Simulation summary

When Sc$_3$Te$_2$S$_2$ (C2/m) is calculated with Eliashberg theory (on r²SCAN's linear response, with PBEsol's spin-orbit correction), the Sommerfeld coefficient γ (r2SCAN, SOC-corrected where applicable) is 6.11 mJ/(mol K²), the anisotropic Migdal–Eliashberg critical temperature T$_c$ (r²SCAN, SOC-corrected where applicable) is 0.0 K, the electron-phonon coupling constant λ is 0.24, the superconducting critical temperature T$_c$ (isotropic Migdal–Eliashberg, r2SCAN, with any spin–orbit coupling correction) is 0.0 K, the λ⟨ω²⟩ (r2SCAN, with any SOC correction) is 128 meV² and the Allen–Dynes logarithmic average frequency is 19.4 meV.

When the Dy-Ta-Hg compound DyTa$_4$Hg$_5$ (Cmmm) is calculated with r2SCAN (remark: 4f levels left out), the calculated band gap is 0.00 eV.

We ran r2SCAN on the lanthanum neodymium zirconium oxide LaNdZr$_2$O$_7$ (Imma) and found that its density is 6.16 g/cm³ and its energy above the convex hull of competing phases is 1 meV/atom.

We ran r²SCANh on ZnAlON (Pmc2$_1$) and found that its atomic volume is 11.0 Å³ per atom.

We ran r2SCAN on Ba$_3$GaS$_4$Cl (Pnma) and found that its E$_f$ is -2.17 eV atom⁻¹.

We ran r2SCAN on the lithium copper aluminum sulfide LiCu$_2$AlS$_4$ (I-4) (remark: the magnetic order is undecided) and found that its magnetization M is 0.14 μ_B/atom.

We ran r²SCANh on the bismuth titanium oxide Bi$_2$Ti$_2$O$_7$ (Ima2) and found that its E$_f$ is -2.42 eV atom⁻¹.

We ran AMSET without the carriers' screening of phonons (r²SCAN's bands fitted to HSE06's, with spin-orbit coupling) on beta-Mg$_3$As$_2$ (P-3m1) (temperature: 900, bands: hse06, carriers: electrons, doping: 19) and found that its Seebeck coefficient calculated with AMSET at 900 K and an electron concentration of 10¹⁹ cm⁻³ is -460 μV K⁻¹, its maximum n-type power factor at 900 K (AMSET) is 40.1 μW/(cm K²), its peak n-type thermoelectric power factor S²σ at 900 K along the most favorable axis, from AMSET is 46.3 μW/(cm K²), its ratio of the maximum n-type power factor along the best axis to the worst-axis power factor at the same carrier concentration (AMSET, 900 K) is 1.7 and its peak n-type ZT at 900 K with an assumed lattice thermal conductivity is 1.54.